Calculated properties

P diffusion along the (11-24)[1-100] symmetric tilt grain boundary in hcp Ru
functional: RPBE
remark: the same calculation in r2SCAN missed its lab check
segregation energy from its most stable site in bulk Ru (negative if bound): -2.12 eV